Within mBEEF, Mg3Zn3S2Se2Te2 (C2) (remark: doubtful: it includes the strain energy of another functional's geometry) is found to have an energy of mixing from Mg3SSeTe and Zn3SSeTe in the Imm2 structure of -19.52 meV/atom.